DFT results

The (010) surface of WRuO4 in Cmmm (6.8 Å film) was studied in PBEsol, where its calculated band gap equals 0.0 eV.

the hexagonal Au$_{2}$AgPd(11$\bar{2}$0) surface in P$\bar{6}$m2 (slab thickness = 5.8 Å) was studied in PBE, where its electron work function equals 4.7 eV.

Within PBE, Ca substituting for Ba in BaMnGe in P4/nmm (25% Ca) is found to have a density of states within about 0.4 eV of the Fermi energy of 0.782 states/eV per atom, a spin polarization near the Fermi level of -29.98 %, a total spin magnetic moment of the cell of 9.236 μB and a max. atomic spin moment m$_{s}$ of 2.392 μB.

Neutral oxygen in an interstitial position (O$_{\mathrm{i}}$) in tetragonal ScInN$_{2}$ in P4/mmm (32-atom simulation cell, with respect to the elemental phases) was studied in SevenNet-l3i5+D3(BJ) (machine-learned potential), where its energy of formation equals 0.7 eV.

the orthorhombic Rh$_{2}$SiGe(010) surface in Pmc2$_{1}$ (slab thickness = 6.4 Å) was studied in PBE (remark: doubtful: it includes the strain energy of another functional's geometry), where its γ$_{surf}$ equals 2.2 J/m².

the cubic LaO(110) surface in Fm$\bar{3}$m (slab thickness = 3.6 Å) was studied in PBE, where its electron work function equals 3.1 eV.

Within PBEsol, a neutral phosphorus antisite on the sulfur site (P$_{\mathrm{S}}$) (site 2 of 3) in orthorhombic TiP$_{2}$S$_{6}$ in Fdd2 (calculated in a cell of 36 atoms) is found to have a total spin magnetic moment of the cell of 0.999 μB and a max. atomic spin moment m$_{s}$ of 0.278 μB.

Within LDA, the (001) surface of CoPdSi2 in P21 (4.6 Å film) is found to have an electron work function of 4.9 eV.

monoclinic SnGeSe$_{4}$ in P2/m (+1.5% (100) biaxial strain ({0001} of the parent hexagonal lattice)) was studied in PBE+D3(BJ), where its density of states within about 0.4 eV of the Fermi energy equals 0.262 states/eV per atom.

Within PBEsol, the WC-type NbN(11$\bar{2}$0) surface in P$\bar{6}$m2 (slab thickness = 10.3 Å) is found to have a mean distance to the closest neighbouring atom of 2.152 Å, a height difference between the highest and lowest nuclei in the film of 8.613 Å and a shortest interatomic distance of 2.045 Å.

the chalcopyrite CuTlSe$_{2}$(110) surface (slab thickness = 8.3 Å) was studied in HSE06, where its calculated minimum direct band gap equals 0.732 eV.

As measured, Ag (Fm-3m) has a bulk modulus of 103.6 GPa (fcc, 298 K). Ag was studied in r2SCAN, where its incompressibility equals 105 GPa.

An arsenic atom occupying a sulfur lattice site (As$_{\mathrm{S}}$) (site 2 of 4) in rhombohedral TiMoS$_{4}$ in R3m (1 of 16 replaced) was studied in rev-vdW-DF2, where its density of states within about 0.4 eV of the Fermi energy equals 0.336 states/eV per atom.

The (001) surface of NiSbS in P213 (11.7 Å film) was studied in PBEsol, where its mean distance to the closest neighbouring atom equals 2.352 Å, its height difference between the highest and lowest nuclei in the film equals 10.40 Å and its shortest interatomic distance equals 2.247 Å.

A two-dimensional (2D) nanosheet of trigonal WSSe in P$\bar{3}$m1 (number of layers: 3) was studied in r2SCAN+D3(BJ), where its energy of cleavage equals 0.5 J/m².

Nb3MoCo8 in P-4m2 was studied in MACE-MPA-0 (machine-learned potential), where its ΔE$_{f}$ equals -0.1 eV atom⁻¹.

the monoclinic Ru$_{2}$Ni$_{2}$Cu(001) surface in C2/m (slab thickness = 10.8 Å) was studied in PBEsol, where its electron work function equals 5.1 eV.

A two-dimensional (2D) nanosheet of Hf$_{2}$ZrSe$_{6}$ was studied in PBEsol, where its electron affinity (EA) equals 5.1 eV.

the rhombohedral BeCdSSe(11$\bar{2}$0) surface in R3m (slab thickness = 3.9 Å) was studied in TPSS, where its E$_{vac}$ − E$_{VBM}$ equals 6.3 eV.

Within r2SCAN+D3(BJ)-ATM, the corundum V$_{2}$O$_{3}$(0001) surface in R$\bar{3}$c (slab thickness = 4.7 Å) (remark: doubtful: the result may owe much to the strain of another method's geometry) is found to have a magnetic moment of 0.8 Bohr magnetons per atom.

the orthorhombic TiNbSi$_{4}$(010) surface in Amm2 (slab thickness = 5.3 Å) was studied in PBEsol, where its electron work function equals 4.6 eV.

Within PBEsol+D3(BJ), a neutral gallium vacancy (V$_{\mathrm{Ga}}$) in GaSb (antimony-rich, 32 atoms/cell) (remark: doubtful: it includes the strain energy of another functional's geometry) is found to have an energy of formation of 2.0 eV.

A neutral As vacancy in Li2Zn2PAs in R3m (under +1.2% of biaxial strain in the (0001) plane ({111} on the underlying cubic axes), 24-atom cell) was studied in PBE, where its mean radial displacement of the defect's first coordination shell (positive outward) equals -0.127 Å and its greatest distance moved by any host atom equals 0.409 Å.

Within PBEsol, the tetragonal LaTaO$_{4}$(100) surface in I$\bar{4}$m2 (slab thickness = 6.0 Å) is found to have a γ$_{surf}$ of 0.7 J/m².